## junction between In0.5Ga0.5As0.8125P0.1875 and In0.4375Al0.0625Ga0.5As on InP(001)
HSE06 + spin-orbit coupling results
electron barrier from the first layer into the second: -0.012 eV
hole barrier from the first layer into the second: -0.025 eV
calculated first layer's gap: 0.789 eV
calculated second layer's gap: 0.751 eV

## body-centered tetragonal In(110) on grossite CaAl4O7(11-1)
r²SCAN+rVV10 with HSE06 band edges results
remark: this method failed a lab check: a barrier's change between two metals on one substrate
electron barrier: 2.03 eV
hole barrier: 3.85 eV

## Fm-3m Mg2Ge(111) on P-31m InSiTe3(0001)
r²SCAN+rVV10 with HSE06 band edges results
valence offset (film less substrate): 0.63 eV
conduction offset (film less substrate): 0.18 eV

## AgMg(110) on Sr-terminated SrHfO3(101)
r²SCAN+rVV10 with HSE06 band edges results
electron barrier: 2.69 eV

## MgIr2 in contact with α-Ga2O3(0001)
r²SCAN with HSE06 band edges results
remark: this method failed its lab check
electron barrier: 0.38 eV
hole barrier: 4.24 eV

## P63/mmc CaIn2P2(0001) on R3m InSe(0001)
r²SCAN+rVV10 with HSE06 band edges results
valence offset (film less substrate): 1.07 eV
conduction offset (film less substrate): 1.09 eV

## crystalline TaWN2 on amorphous HfO2 with 2 O/nm² between them
r²SCAN with HSE06 band edges results
remark: a learned potential made the glass; doubtful
hole barrier: 2.999 eV

## cubic Si(111)/rhombohedral IrF3(0001) stack
r²SCAN+rVV10 with HSE06 band edges results
valence offset (film less substrate): 1.65 eV
conduction offset (film less substrate): -0.47 eV

## AgMg(110) on LaAlO3(10−14)
r²SCAN+rVV10 with HSE06 band edges results
electron barrier: 0.95 eV

## I-42d ZnGeP2(110) on P-4m2 Ga2AsP(112) [zincblende (110)], fit 3
r²SCAN+rVV10 with HSE06 band edges results
remark: not checked against measurements
valence offset (film less substrate): -0.22 eV
conduction offset (film less substrate): -0.12 eV

## largely disordered AuSr/a-HfSiO4 stack
r²SCAN results
remark: a learned potential made the glass; this method failed its lab check
effective work function: 3.517 eV

## cubic LaSn3(110) on double perovskite Ca3WO6(10-1)
r²SCAN+rVV10 with HSE06 band edges results
remark: this method failed a lab check: a barrier's change between two metals on one substrate
electron barrier: 0.44 eV
hole barrier: 4.18 eV

## Ru3Sr/a-HfO2 stack
r²SCAN results
remark: a learned potential made the glass
work function of the parted electrode: 2.561 eV
unrelaxed work of separation: 2.386 J/m²

## interfacial N-site Se in the Al0.25Ga0.75N/GaN(0001) heterostructure, sheet concentration of 2.85×10¹⁴ atoms/cm²
HSE results
energy relative to the main interface site (in place of N, in the interior of GaN): 0.01 eV
energy relative to the main interface site (in place of N, in the fourth atomic layer of GaN): 0.00 eV
energy relative to the main interface site (in place of N, in the second atomic layer of GaN): 0.02 eV
energy relative to the main interface site (in place of N, in the interior of Al0.25Ga0.75N): 0.14 eV

## tetragonal TiAl3(112)/orthorhombic InPO4(011) stack
r²SCAN+rVV10 results
remark: this method failed a lab check: work of separation
work of separation: 2.06 J/m²

## Ir(001) on SnO2-terminated BaSnO3(001)
r²SCAN+rVV10 results
spacing: 2.08 Å

## tellurium substituted for germanium or silicon at the interface of Si0.75Ge0.25 grown on Si(110), sheet concentration of 1.19×10¹⁴ atoms/cm²
r²SCAN results
remark: the alloy is an ordered stand-in
energy relative to the main interface site (in place of Ge, in the interior of Si0.75Ge0.25): -0.01 eV
energy relative to the main interface site (in place of Si, in the interior of Si0.75Ge0.25): 0.09 eV

## TiAl(101) on CaZrO3(001)
r²SCAN+rVV10 with HSE06 band edges results
electron barrier: 1.01 eV

## a-Sc0.9Zr0.1O1.55/GaN gate stack
dielectric-dependent PBE0 results
remark: a learned potential made the glass
calculated insulator gap: 5.823 eV

## trigonal Ac2O3(0001)/trigonal CaCd2Sb2(0001) stack
r²SCAN+rVV10 results
work of separation: 0.56 J/m²
shortest distance across: 2.21 Å
interface dipole: -0.58 eV

## hexagonal V2AlC(0001)/tetragonal W5Si3(100) stack
r²SCAN+rVV10 results
work of separation: 3.94 J/m²
shortest distance across: 2.43 Å
contact potential: 0.63 eV

## Ni(111) on LaOCl(001)
r²SCAN+rVV10 with HSE06 band edges results
electron barrier: 1.77 eV

## tetragonal Ba2Nb5O9(001)/trigonal Ag2F(10-10) stack
r²SCAN+rVV10 results
work of separation: 1.99 J/m²
shortest distance across: 2.57 Å
contact potential: -2.84 eV

## hexagonal Ti5Si3(10-10)/cubic GeTe(110) stack
r²SCAN+rVV10 results
shortest distance across: 2.36 Å
interface dipole: -0.93 eV